Simulation summary

Q: What does PBEsol on HSE06 geometries give for the (V_Ge + P_Ge) complex in diamond-cubic Ge [Fd-3m, #227] (at the measured lattice, charge 0, spin 1/2, about Cs symmetry, nucleus: Ge with 4 Ge at 2.44 to 2.49 Å, 5.86 Å from the atom with the most spin, mean of 2 alike) (remark: probably depends on the cell's size; sensitive to the k-mesh)?
A: The net spin on the atom (in its Voronoi cell) is 0.032 electrons.

Q: What does r2SCAN+rVV10//rev-vdW-DF2 give for dissociation of adsorbed Ir(hfac)(CO)2 into adsorbed Ir(CF3C(O)CC(CF3)O)(CO)2 and adsorbed H on Ir(211) carrying 7.7 preadsorbed CO per nm² (1.82 nm² cell, hfac: hexafluoroacetylacetonate) (remark: the same calculation in rev-vdW-DF2 missed its lab check on clean surfaces' barriers)?
A: The energy of the transition state relative to the gas-phase reactant is -0.82 eV and the energy of the transition state less that on the clean surface, both relative to the gas is 2.63 eV.

Task: estimate the HISS result for the (Li_Zn + Al_Ga) complex in ZnGaInO4 [P2/m, #10] (no cation disorder, net spin moment per supercell 1 μB in charge state 0 and 0 μB in charge state -1) (remark: the pair isn't bound at some charges; such barriers missed their lab check, and real ones can be far lower).
Answer: classical capture barrier from the configuration-coordinate curves (electron capture at charge 0) 0.40 eV

Task: estimate the HSE result for the (Zr_Al + Si_Al) complex in alpha-Al2O3 [R-3c, #167] (charge +1, spin 1/2, about C1 symmetry, nucleus: Al with 6 O at 1.84 to 1.98 Å, 3.57 Å from the atom with the most spin) (remark: this charge is never the stable one; the sign means little, as η is near 1).
Answer: quadrupole coupling eQVzz/h of ²⁷Al -2.61 MHz and field-gradient asymmetry η 0.92

Task: estimate the transition-state theory on rev-vdW-DF2//r2SCAN+rVV10 result for the reaction Y-O-H* + Sn(NMe2)4 → Y-O-Sn(NMe2)3* + HNMe2 (next cycle's ligand exchange; following O-H* + YCp3 → O-Y(C5H5)2* + CpH and then O-Y(C5H5)2* + H2O → O-Y(C5H5)(OH)* + CpH and then O-Y(C5H5)(OH)* + H2O → O-Y(OH)2* + CpH; the grafted Y is bonded to three O and one OH of the surface) on α-cristobalite SiO2(101) at a hydroxyl coverage of 4.9 nm⁻² (one OH per silanol Si) (in-plane supercell area of 1.63 nm²) (remark: r2SCAN+rVV10 missed its lab check on barriers; a barrierless path may exist; a surface group had already gained or lost an atom, unlike in the equation; the starting fragment isn't quite the equation's).
Answer: log10 of the rate constant of crossing the barrier in s⁻¹ (from the adsorbed state, 100 °C) 10.6, log10 of the rate constant of crossing the barrier in s⁻¹ (from the adsorbed state, 200 °C) 11.1, log10 of the rate constant of crossing the barrier in s⁻¹ (from the adsorbed state, 300 °C) 11.5 and log10 of the rate constant of crossing the barrier in s⁻¹ (from the adsorbed state, 400 °C) 11.7

Q: What does r2SCAN on HSE06 geometries give for Au_i in wurtzite GaN (charge +2, spin 1/2, about Cs symmetry, nucleus: N with 2 Ga at 1.89 Å and 1 Au at 1.90 Å, with the most spin)?
A: The quadrupole coupling eQVzz/h of ¹⁴N is 3.35 MHz and the net spin on the atom (in its Voronoi cell) is 0.699 electrons.

Q: What does r2SCAN-D4/SMD//B3LYP-D4 give for the wet-etch step in which HF, with H3O⁺ present, breaks the Si-Si bond of Si(OH)F-Si on an edge of a ten-atom silicon cluster terminated by H (cluster model of the (100) Si face), in aqueous solution (3 additional explicit water molecules, 1 M preassociated etchant, associative pathway) (remark: this method missed its lab check)?
A: The Gibbs energy barrier at 25 °C (largest rise from the reactants or any minimum reached first) is 89.6 kJ/mol and the log10 of the Eyring rate per bond in s⁻¹ (25 °C, 1 mol/L of preassociated etchant) is -2.9.

Q: What does r²SCAN give for the (Y_Hf + Ta_Hf) complex in monoclinic HfO2 [P21/c, #14] (defect charge of 0) (remark: such values missed their lab check)?
A: The initial-state O 1s binding-energy shift from the perfect crystal (one atom 3.0 Å from the defect's centre, the lower in value of 2 sorts there) is -0.13 eV, the initial-state O 1s binding-energy shift from the perfect crystal (one atom 3.0 Å from the defect's centre, the higher in value of 2 sorts there) is 0.28 eV, the initial-state O 1s binding-energy shift from the perfect crystal (one atom 3.3 Å from the defect's centre) is -0.29 eV, the initial-state O 1s binding-energy shift from the perfect crystal (one atom 3.7 Å from the defect's centre) is 0.23 eV, the initial-state O 1s binding-energy shift from the perfect crystal (one atom 3.8 Å from the defect's centre) is -0.24 eV and the initial-state O 1s binding-energy shift from the perfect crystal (one atom 4.0 Å from the defect's centre) is 0.33 eV.

Task: estimate the r²SCAN result for Nb migration by the vacancy mechanism in Ni2Al3 [P-3m1] (on Al's site, paired with a vacancy of Al) (remark: a structure wasn't relaxed in its final electronic state).
Answer: Bader charge of Nb (in the lowest state) 1.13 e, magnetic moment of Nb (in the lowest state) 0 μB, relaxation volume (in the lowest state) -0.2 Å³, shortest Nb-Ni distance (in the lowest state) 2.41 Å and shortest Nb-Al distance (in the lowest state) 2.85 Å

Q: What does r²SCAN give for a C_3≡Si• defect near the interface of SiO2 on the polar faces of 4H-SiC (0.8 Å into the 4H-SiC from interface 1, the Si face, (0001), of 4H-SiC against SiO2, total charge 0, reaction: Si• + H2S → Si-SH + H) (remark: one path at one site in one model; not checked against measurements)?
A: The energy of the initial state relative to the neutral dangling bond alone and H2S in the gas is 0.63 eV.

Q: What does DD-RSH-CAM give for Ru_i in cubic La2O3 (remark: a lower state may be missing; less sure for a partly filled d or f shell; r2SCAN misplaces the host's 4f levels; an unsure finite-size correction; the host's gap may be too wide; this method missed its lab check)?
A: The transition level above valence band (+5/+4) is 1.62 eV and the transition level below conduction band (+5/+4) is 4.60 eV.

Q: What does LAK with a full core hole on r2SCAN geometries give for an O atom (neighbours Zn at 1.92 Å (which has 4 O), Zn at 2.01 Å (5 O), In at 2.03 Å (6 O), In at 2.54 Å (5 O)) in amorphous In-Ga-Zn-O (In:Ga:Zn = 2:1:3) (pristine structure from quench run 4, 1 eV line broadening, absolute energy scale set by the measured peak of ZnO) (remark: such values missed their lab check; a learned potential made the glass)?
A: The onset of the O K-edge absorption (where the cross-section reaches 0.25 Mb) is 531.46 eV, the centroid of the O K-edge absorption (over 528 to 548 eV) is 538.48 eV, the peak energy of the O K-edge absorption (1st of 3 peaks) is 533.3 eV, the peak energy of the O K-edge absorption (2nd of 3 peaks) is 537.1 eV and the peak energy of the O K-edge absorption (3rd of 3 peaks) is 542.5 eV.